First-principles data

crystal	space group	case	method	oxygen adsorption energy calculated with the RPBE functional [eV]	carbon adsorption energy calculated with the RPBE functional [eV]	RPBE adsorption energy difference E_ads(C) − E_ads(O) [eV]
Mo3S4	R-3	(10-11) surface	RPBE	0.47	3.90	3.432